Simulation summary

formula	space group	functional	wave-like tunneling fraction of κ<sub>L</sub> at 300 K from the Boltzmann transport equation with HSE06 [%]	highest-to-lowest directional ratio of lattice thermal conductivity κ<sub>l</sub> at 300 K obtained by solving the BTE with HSE06	smallest eigenvalue of κ<sub>lat</sub> (HSE06, phonon BTE, T = 300 K) [W/m·K]	average phonon broadening relative to mode frequency at 300 K from the BTE with the HSE06 hybrid functional [%]	orientation-averaged phonon thermal conductivity at 300 K calculated with the HSE06 hybrid functional [W/m·K]
Aurivillius-phase SrBi2Ta2O9	Cmc21	Boltzmann equation in the hybrid HSE06	39.83	2.34	0.95	4.53	1.8
triclinic ordered Hf<sub>0.875</sub>Ti<sub>0.125</sub>O<sub>2</sub>	P1, triclinic	Boltzmann equation in the hybrid HSE06	18.00	1.36	2.98	2.50	3.51